Simulation summary

r²SCAN run on Sr6Sb3O2, (101) film, about 15 Å thick (on the ordered crystal's own axes) finished: work function = 3.07 eV
HSE run on Zr4GeC2As, (11-20) film, about 8 Å thick, with Hf for the outermost Zr finished: work function = 3.69 eV
r²SCAN+SOC run on ordered Ta₀.₅Nb₀.₅W(110) surface in P4/mmm, 6.8 Å film finished: work function = 4.81 eV
GGA-PBEsol run on Sc4AsS3 in I4/mmm, (100) surface, 5.2 Å film finished: work function = 3.37 eV
r²SCAN+SOC run on CaIrGaAl(112̄0) surface in R3m, 17.1 Å film finished: work function = 4.09 eV
BEEF-vdW run on HfAuIn(112̄0) surface in P6̄m2, 9.3 Å film finished: work function = 4.55 eV
MS-PBEl run on TiIrZnGa in F-43m, (110) surface, 6.5 Å film finished: work function = 4.29 eV
r²SCAN run on Co₅Pt₆Ni(001) surface in Immm, 11.3 Å film finished: work function = 5.05 eV
GGA-PBEsol run on Ca2Ag in I4/mmm, (100) surface, 5.5 Å film finished: work function = 3.18 eV
HSE run on RuAl₂(001) surface in I4/mmm, 16.8 Å film finished: work function = 2.97 eV
GGA-PBEsol run on orthorhombic NiGe(001) surface, 8.6 Å film finished: work function = 4.55 eV
BEEF-vdW run on Hf₄RhCu(101) surface in P4/mmm, 12.2 Å film finished: work function = 3.40 eV
HSE run on TiRu₂Ge, thin film exposing the (110) face, about 8 Å thick, with Pb for the outermost Ge finished: work function = 4.12 eV
GGA-PBEsol run on Sc₃NiAl₅(101̄0) surface in P6̄2m, 5.8 Å film finished: work function = 3.71 eV
HSEsol run on IrNiSe4 in C2/m, sheet, 2 layers finished: work function = 5.68 eV
r²SCAN run on Rb₂LaOsO₆(110) surface in Fm3̄m, 6.0 Å film finished: work function = 3.35 eV
r²SCAN+rVV10 run on BaNi₃(101̄0) surface in R3̄m, 11.7 Å film finished: work function = 3.22 eV
r²SCAN run on YNi₄P₂(001) surface in P4₂/mnm, 8.9 Å film finished: work function = 4.12 eV
r²SCAN+SOC run on TaPd₂(010) surface in Immm, 3.8 Å film finished: work function = 5.07 eV
r²SCAN run on HfTaGe(001) surface in P4/nmm, 14.8 Å film finished: work function = 2.90 eV
GGA-PBEsol run on FeB₂(101̄0) surface in P6₃/mmc, 4.8 Å film finished: work function = 4.63 eV
DFT-LDA run on WRu5Al4 in P4/mmm, (101) surface, 11.7 Å film finished: work function = 4.29 eV
r²SCAN+rVV10 run on TiMnSb in P4/nmm, (001) surface, 18.1 Å film finished: work function = 3.64 eV
DFT-LDA run on CaZn₂Si₂(100) surface in I4/mmm, 6.3 Å film finished: work function = 4.23 eV